| formula | symmetry | theory | remark | ΔE$_{f}$ [eV per atom] |
|---|---|---|---|---|
| Sc$_{3}$RuAg$_{2}$ | P4/mmm | HSE06 | - | -0.5 |
| PdAuAgIn$_{2}$ | P3m1 | PBEsol | - | -0.2 |
| CaAl$_{2}$Te$_{4}$ | Cccm | PBEsol+D3 | doubtful: it includes the strain energy of another functional's geometry | -0.7 |
| NaLiSeO4 | I-4 | LDA | doubtful: it includes the strain energy of another functional's geometry | -1.6 |
| Ca$_{2}$La$_{4}$Pd$_{3}$Pt$_{3}$ | I4/mmm | LDA | doubtful: it includes the strain energy of another functional's geometry | -0.8 |
| BaSr$_{3}$Mg$_{2}$AsP$_{3}$ | Cm | WC | doubtful: it includes the strain energy of another functional's geometry | -1.0 |
| Hf3Si | Pm-3m | LDA | - | -0.4 |
| LuRh2PtB | P4/mmm | OFR2 | - | -0.8 |